First-principles data

Q: What does r2SCAN give for a (100) slab of thorium ruthenium germanide (ThRu2Ge2) [#139] (d_slab = 8.5 Å)?
A: The density of states within about 0.2 eV of the Fermi level is 0.637 states/eV per atom.

Task: estimate the WC result for a film, in (111) orientation, of Ca-Cd compound CaCd3 (approximately 13 Å thick, with Bi on the outermost Ca sites) (remark: doubtful).
Answer: density of states within about 0.2 eV of the Fermi level 0.540 states/eV per atom